DFT results

We ran r²SCAN with half a core hole on the O atom (of those within 4 Å) whose 1s level changes most at an O vacancy (charge 0) in In₂O₃ in the amorphous state (remark: such values missed their lab check; a learned potential made the glass; most sites may ionize in a larger cell; some sites aren't minima in HSE06; some sites include a lasting rearrangement of the glass) and found that its mean O K-edge centroid energy for 21 sites (528–548 eV window, 1 eV broadening, calibrated against the experimental ZnO peak) is 538.14 eV, its O K-edge XANES centroid energy (min. of 21 sites, range 528–548 eV, broadening 1 eV, calibrated to the expt. ZnO peak) is 537.64 eV, its max E_centroid across 21 sites for O K-edge XAS (528–548 eV, 1 eV broadening, calibrated on the measured ZnO peak) is 538.75 eV, its 1σ spread of the O K-edge absorption centroid over 21 sites is 0.28 eV, its centroid of the O K-edge X-ray absorption spectrum between 528 and 548 eV, broadened by 1 eV, aligned to the experimental peak of ZnO and averaged over the 8 sites where O is coordinated by 3 In is 538.20 eV and its centroid of the O K-edge X-ray absorption spectrum between 528 and 548 eV, broadened by 1 eV, aligned to the experimental peak of ZnO and averaged over the 13 sites where O is coordinated by 4 In is 538.11 eV.